DFT results

La<sub>3</sub>Se<sub>2</sub>S [P-3m1] | DFT-r2SCAN | density of states within about 0.4 eV of the Fermi level: 0.584 states/eV per atom
Nb<sub>2</sub>WMoSe<sub>8</sub> [P3m1] | BEEF-vdW | density of states within about 0.4 eV of the Fermi level: 0.403 states/eV per atom
AgNi<sub>5</sub>Te<sub>8</sub> [I-4m2], neutral Ni-site vacancy (4-fold site), 28-site supercell | DFT (LDA) | density of states within about 0.4 eV of the Fermi level: 0.612 states/eV per atom
NbIrCo<sub>4</sub> [F-43m] | DFT-HSE06 (remark: doubtful: the run may have ended in a false, metastable or unconverged electronic or spin state) | density of states within about 0.4 eV of the Fermi level: 0.439 states/eV per atom | spin polarisation near the Fermi level: -65.52 %
Zr<sub>7</sub>C<sub>2</sub>N<sub>5</sub> [C2/m], neutral N-site vacancy (site 1 of 3), 42-site supercell | DFT-HSE06 | density of states within about 0.4 eV of the Fermi level: 0.221 states/eV per atom
Zr<sub>4</sub>ZnGa [P4/mcc] | r2SCAN+D3(BJ)-ATM | density of states within about 0.4 eV of the Fermi level: 1.081 states/eV per atom
Pt2Al [Pnma] | DFT-PBEsol | density of states within about 0.4 eV of the Fermi level: 0.368 states/eV per atom
La4FeNiO8 [C2/m] | DFT-PBEsol | density of states within about 0.4 eV of the Fermi level: 0.318 states/eV per atom | spin polarisation near the Fermi level: -61.32 % | largest spin moment on one atom: 3.109 μB